Calculated properties

Compound, Space group, Case, Functional, Remark, Result
CsSb(PO4)2, P-3, "N on O's site, site 6g at 0.06 0.35 0.37, in the growth that favours it most", r²SCAN with HSE06 band edges, -, formation energy with Fermi level at valence band top (charge +1) 3.14 eV; formation energy with Fermi level at valence band top (charge 0) 3.72 eV; formation energy with Fermi level at valence band top (charge -1) 6.31 eV
Mg3ZnO4, Pmmm, "(102) surface, ending in Mg3ZnO4 over Mg3ZnO4", r²SCAN, -, empty surface states below conduction bottom 0.56 eV; tensile surface stress averaged over directions 3.7 N/m
Ba4O12Ru3Ti, R-3m, "(10-11) slab, top layer Ba, then O, from the bulk band edges", r²SCAN, -, ionization energy 3.2 eV
lanthanum selenite, Pnma, "Zr dopant on a La site, Δμ at the growth limit of lowest defect ΔH_f", r²SCAN with HSE06 band edges, -, formation energy with Fermi level in mid gap 2.18 eV
bixbyite indium oxide, Ia-3, Al–Zn defect pair (Al_In–Zn_In), PBE0, the host may rearrange around Al_In–Zn_In(+1), transition level above valence band (+1/0) 1.03 eV
α-Al2O3, R-3c, F on O's site next to N on O's site, HSE06, F_O–N_O(+4) may not be converged; the host may rearrange around F_O–N_O(+4), binding energy (positive if they attract) (F_O(+1) + N_O(+3) → F_O–N_O(+4)) -0.98 eV
Zr3Ge, P42/n, dilute Sb solute, r²SCAN, it replaces Ge, heat of solution at saturation 0.15 eV; change of volume 8.5 Å³ per solute atom
Ag2O9Ti4, C2/m, -, r²SCAN, -, energy of formation -2.7 eV/atom
Ba2GeSe2Te2, P21/m, Fe dopant on a Ge site, r²SCAN+rVV10 with HSE06 band edges, -, transition level above valence band (0/-1) 0.56 eV; transition level below conduction band (0/-1) 0.99 eV
titanium dioxide-II, Pbcn, O-site vacancy, r²SCAN with HSE06 band edges, further charges may be stable, zero phonon line (hole capture at charge +1) 3.70 eV; relaxation energy (hole capture at charge +1) 0.65 eV; mean phonon energy (hole capture at charge +1) 83 meV; lower bound on the Huang Rhys factor (hole capture at charge +1) 7.7; classical barrier to nonradiative capture (hole capture at charge +1) 3.62 eV; emission peak if radiative (hole capture at charge +1) 3.06 eV
hexagonal La2O3, P-3m1, Al on La's site next to N on O's site, HSE06, -, binding energy (positive if they attract) (Al_La(0) + N_O(-1) → Al_La–N_O(-1)) 0.19 eV
Ag2Ga2S3Se, C2, "Si dopant on a Ga site, Δμ at the growth limit of lowest defect ΔH_f", r²SCAN with HSE06 band edges, -, formation energy with Fermi level at valence band top (charge +1) -0.58 eV; formation energy with Fermi level at valence band top (charge 0) 1.42 eV; formation energy with Fermi level at valence band top (charge -1) 3.98 eV